First-principles data

formula  symmetry  system  method  remark  result
YAgSb2  P4/nmm  r2SCAN structure  HSE06  -  resistivity–mean free path product for transport along a, constant-λ approximation 18.3 ×10⁻¹⁶ Ω m²; product of bulk resistivity and electron mean free path for current along c, with constant mean free path 90.3 ×10⁻¹⁶ Ω m²; ρ×λ figure of merit (constant mean free path, from the isotropic average of the conductivity tensor) 24.9 ×10⁻¹⁶ Ω m²
bare molybdenum(110)  -  MoCl5 adsorbed on a full inhibitor layer of butyl(dimethylamino)dimethylsilane (bound by SiMe2(nBu)(NMe2) → SiC8H20N* + ½ H2; 2.0 per nm²), less one molecule per cell,, 1.54 nm² cell  transition-state theory on optB88-vdW//r2SCAN+rVV10  not checked against measurements; with estimated vibrations  Arrhenius parameter E_a of molecular desorption at 400 °C 6.08 eV; common logarithm of k_des in s⁻¹ for the molecularly adsorbed species leaving intact at 250 °C -40.6; common logarithm of k_des in s⁻¹ for the molecularly adsorbed species leaving intact at 400 °C -27.5; common logarithm of k_des in s⁻¹ for the molecularly adsorbed species leaving intact at 550 °C -19.2
asymmetric 43.1° grain boundary (3 -15 5)/(13 -9 3) (Σ37) in L12 Al3Sc  -  -  r2SCAN  -  distance from the center of the largest interstitial hole to the nearest nucleus 2.38 Å
bare Si0.5Ge0.5(100) in the p(2×2) buckled-dimer reconstruction  -  reaction PH2(tBu) → PH2* + tBu* (PH2(tBu) = (tert-butyl)phosphine), 1.22 nm² cell  HSE06-D3(BJ)//r2SCAN+rVV10  not checked against measurements; one random arrangement of the alloy  E(adsorbed products) − E(separated reactants) -1.94 eV